First-principles data

- orthorhombic titanium disilicide (Fddd), Cl at the Si position, axes labelled so that c > b > a: r²SCAN + defect scattering theory (remark: not checked against measurements) isotropic average of the dilute-limit defect resistivity per at.% 10.2 μΩ cm per at.%, a-axis residual resistivity per atomic percent in the dilute limit 8.75 μΩ cm per at.%, b-axis residual resistivity per atomic percent in the dilute limit 10.3 μΩ cm per at.%, out-of-plane (c-axis) residual resistivity per at.%, dilute limit 11.5 μΩ cm per at.%